DFT results

1. NbMo$_{2}$ReTe$_{8}$ (space group Pmm2, no. 25), selenium-for-tellurium substitution (site 4 of 4), 1 in 32: r2SCAN-L (remark: doubtful: it includes the strain energy of another functional's geometry) substitution energy E$_{sub}$ -0.5 eV
2. CaZrCu2 (space group P4/mmm), Ti substituting for Zr, 1 in 8: PBEsol substitution energy E$_{sub}$ 0.3 eV